First-principles data

formula  symmetry  system  expt.  method  remark  workfunction [eV]
2H-silver  -  (101̄1) surface plane, slab thickness = 10.9 Å  Ag (Fm-3m): work function 4.46 eV (average value)  r²SCAN  -  4.24
Ir1 Ni1 Sr1 Zn1  -  (11-20) film, ≈8 Å thick, Ir → Ru substitution at the outermost Ir sites  -  HSE06  doubtful  3.61
NiAs-type CoS  P63/mmc  (10-10) surface, 11.4 Å film  CoS (P63/mmc): work function 4.21 eV (powder, UPS)  MS-PBEl  -  5.10
Ga2 Mg1 N4 Si1  I4̄2m, #121  (100) surface plane, slab thickness = 4.5 Å  -  PBEsol+D3(BJ)  -  5.51
Mo1 V6  R3̄, #148  (112̄0) surface plane, slab thickness = 16.7 Å  -  r2SCAN+SOC  -  4.16
Ti2Ga3  P4/m  (100) surface, 15.5 Å film  -  PBEsol  -  4.13
stannite CFTS  -  (100) surface plane, slab thickness = 5.4 Å  -  LDA  not the ground state  5.23
Au1 Cu1 Ni2 Sn4  P3̄m1, #164  (101̄0) surface plane, slab thickness = 3.5 Å  -  PBEsol  -  4.41
Au (gold)  R3̄m, #166  (0001) surface plane, slab thickness = 7.1 Å  Au (Fm-3m): work function 4.9 eV (293 K, typical value)  PBEsol+D3(BJ)  doubtful  5.31
Pd2NiSb6  P-31m  (10-10) surface, 17.2 Å film  -  HSE06  -  4.69
Al1 Ga2 La1 Pt1  Imm2, #44  (100) surface plane, slab thickness = 4.3 Å  -  r2SCAN+SOC  -  3.98
Pd1 Ti1 Zn2  F4̄3m, #216  (110) surface plane, slab thickness = 10.8 Å  -  r2SCAN+SOC  -  4.36
DyCo2Ge2  I4/mmm  (100) surface, 3.9 Å film  -  PBEsol  -  4.25
Pb2SSe  I41/amd  (110) surface, 6.4 Å film  -  optB88-vdW  -  4.44
Hf5Mn4Ga  P4/mmm  (110) surface, 8.9 Å film  -  HISS  doubtful: the cells may differ in a second way, such as a distortion that only some of them made, so their differences needn't come from the stated change  4.32
Cr5 Mn1  -  (100) film, roughly 13 Å in thickness, a {100} face of the cubic parent, outermost chromium substituted with molybdenum  -  HSE06  -  4.73
Hg3 Se1 Te2  Imm2, #44  (010) surface plane, slab thickness = 20.3 Å  -  LDA  -  5.09
Cu1 Hf1 Pd1  I4mm, #107  (110) surface plane, slab thickness = 14.3 Å  -  HSE06  -  4.39
Mg3Y3Au2Ga  P-62m  (10-10) surface, 6.6 Å film  -  PBEsol  -  3.24
Sr2La4Sn3O2  I4/mmm  (101) surface, 14.5 Å film  -  PBEsol  -  2.57
Nb2 Pt1 Se6  C2/m, #12  sheet, thickness of 2 layers  -  rVV10  -  5.23
Co2 Mo1  Cmcm, #63  (001) surface plane, slab thickness = 4.1 Å  -  PBEsol  -  4.92
Au4 Rh1  -  (101) film, roughly 10 Å in thickness, a {531} face of the cubic parent, outermost gold substituted with copper  -  HSE06  -  4.99
Au2 Ge1 Sb1  Pmmn, #59  (001) surface plane, slab thickness = 14.8 Å  -  PBEsol  -  4.58